Calculated properties

Formula & Space group & Theory & B_0 [GPa] \\
\hline
Na2CsAs & #225 & MACE-MPA-0 (machine-learned potential) & 21 \\